DFT results

- Ag2SiO3 (P212121), +1.6% uniaxial strain along [010], other dimensions held: MACE-MPA-0+D3(BJ) (machine-learned potential) energy relative to the unstrained structure 0.977 meV atom⁻¹, uniaxial tensile stress (negative in compression) 1.429 GPa
- VNiO4 (#12), -1.5% [010] uniaxial strain: r2SCAN+rVV10 magnetization M 0.17 μB per atom
- B6As5Sb (Pm), -3% biaxial strain in the (100) plane, other dimensions held: GFN1-xTB (tight binding) calculated smallest valence-to-conduction band gap at the same k-point 0.870 eV
- PtCo2SiGe (#38), at a pressure of 6 GPa: LDA magnetization M 0.00 μB per atom
- CO2 (#136), at a pressure of 1.5 GPa: PBEsol+D3 (remark: doubtful) directional harmonic mean hole mass ⟨1/m_h*⟩⁻¹ 2.538 mₑ
- In2Nb3Hf (#1), -1% (001) biaxial strain: r2SCAN D(E) averaged from about 0.4 eV below to about 0.4 eV above E_F 0.714 states/eV per atom, energy relative to the unstrained structure 2.676 meV atom⁻¹, mean biaxial stress (tension positive) -2.234 GPa
- ZrS (#129), (110) plane strained biaxially by +3%, remaining dimensions unchanged: r2SCAN mean nearest-neighbor separation 2.625 Å, minimum first-shell coordination distance d_min of S 2.625 Å, maximum distance from S to its first-shell neighbors 3.022 Å
- SnSeO (#144): PBEsol electron band mass 0.23 mₑ